Computed values

According to r²SCAN, HgAuCs (Pnma) has a calculated E_gap of 1.08 eV. According to r²SCAN, FeCo3 (P4/mmm) has a r2SCAN saturation magnetization μ_0M_s of 2.23 T, a magnetocrystalline anisotropy field from self-consistent r2SCAN calculations of -0.8 T, an upper bound on (BH)_max from self-consistent r2SCAN of 0 kJ/m³ and a hardness parameter κ from self-consistent r2SCAN calculations of 0.00. At the r²SCAN+U level, Li2FeF4 (P4/mmm) shows a calculated smallest direct band-gap energy E_g,dir of 3.41 eV. According to r²SCAN+rVV10, AcSbS3 (P2_1/c) has a total magnetic moment per atom of 0.00 Bohr magnetons per atom. At the r²SCAN level, RuInO3 (Cmcm) shows a maximum local moment m_max of 0.60 μ_B, a net magnetization of 0.00 T and an energy gain of the FM state over the most stable alternative spin configuration of -9 meV per magnetic atom. At the HSE06 level, Lu3Sr4F17 (R-3) shows a formation energy per atom of -4.17 eV/atom. According to r²SCAN+rVV10, Sc4As3 (Pnma) has a formation energy per atom of -1.29 eV/atom. According to r²SCAN+rVV10, Sr5B2C4 (P4/m) has a maximum local moment m_max of 0.06 μ_B, a net magnetization of 0.01 T, an absolute spin polarisation at the Fermi level of 15 % and an energy gain of the FM state over the most stable alternative spin configuration of 7 meV per magnetic atom. At the PBEsol level, HfTiMn3SiH3 (P63mc) shows a density ρ of 8.03 g/cm3, a ΔE vs. competing phases of 64 meV per atom and a density of states at the Fermi level of 0.45 per eV per atom. According to r²SCAN+rVV10, AgPtSe2 (P-3) has a total magnetic moment per atom of 0.00 Bohr magnetons per atom. At the r²SCAN level, Bi4O7 (P-1) shows a formation energy per atom of -1.19 eV/atom. At the r²SCAN+U level, Ni4CuO5 (C2/m) shows a density ρ of 6.77 g/cm3 and a ΔE vs. competing phases of 22 meV per atom. According to r²SCAN+rVV10, the (01-1) surface of C42H22O2N6S8 (P-1) has an ionisation energy of 4.10 eV. According to r²SCAN+rVV10, GaIrBa (P4/nmm) has a formation energy per atom of -0.53 eV/atom. According to r²SCAN, SnPbSr2 (Amm2) has a density ρ of 5.83 g/cm3, a ΔE vs. competing phases of 5 meV per atom, a cohesive energy of 3.17 eV/atom and a density of states at the Fermi level of 0.35 per eV per atom. At the r²SCAN+DMFT at 600 K level, V4GaO10 (C2/m) (double counting: following, bands: r2scan, kelvin: 600) shows a magnetic-ion PDOS normalized to the total DOS at the poorer DMFT gap edge (0 when the gap is absent or determined by a wide band) of 0.00 %. At the r²SCAN+rVV10 level, NbAuSbTe4 (P2_1/c) shows a volume per atom of 28.9 Å³/atom. According to r²SCAN, Nb4B (R-3m) has a formation energy per atom of -0.09 eV/atom. According to r²SCAN, Zr2WN4 (Cmmm) (remark: the magnetic order is undecided) has a total magnetic moment per atom of 0.04 Bohr magnetons per atom. According to r²SCAN+U+rVV10, NbNiF8 (R3) has a calculated E_gap of 0.00 eV. At the r²SCAN+U level, WSc3O6 (R-3) shows a maximum local moment m_max of 1.46 μ_B, a net magnetization of 0.00 T and an energy gain of the FM state over the most stable alternative spin configuration of -293 meV per magnetic atom. At the r²SCAN level, Sn2CrHf (Immm) shows a volume per atom of 20.4 Å³/atom. According to r²SCAN+rVV10, the (100) facet of Co3Mn4SiO16H3 (P1) has a surface energy of 1.55 J m-2. According to r²SCAN, W3Ni (P21/m) has a density ρ of 17.43 g/cm3, a ΔE vs. competing phases of 47 meV per atom, a cohesive energy of 7.12 eV/atom and a density of states at the Fermi level of 0.46 per eV per atom.